Simulation summary

* alpha-quartz SiO2, nitrogen at the oxygen position paired with tin at the silicon position, charge 0, spin 1/2, about C1 symmetry, nucleus: O with 2 Si at 1.61 to 1.62 Å, 2.65 Å from the atom with the most spin: PBEsol on HSE06 geometries ¹⁷O Fermi contact term -1.20 MHz, anisotropic part b of the ¹⁷O hyperfine interaction (A∥ = a_iso + 2b) -10.3 MHz, C_Q(¹⁷O) -4.79 MHz, integrated spin magnetization in the atom's Voronoi volume 0.059 electrons
* monoclinic HfO2 (P21/c, no. 14), interstitial carbon atom, charge +1, spin 1/2, about C1 symmetry, nucleus: O with 4 Hf at 2.08 to 2.24 Å, 2.54 Å from the atom with the most spin: PBEsol on HSE06 geometries ¹⁷O Fermi contact term -16.1 MHz, anisotropic part b of the ¹⁷O hyperfine interaction (A∥ = a_iso + 2b) -3.21 MHz, C_Q(¹⁷O) -0.98 MHz, integrated spin magnetization in the atom's Voronoi volume 0.023 electrons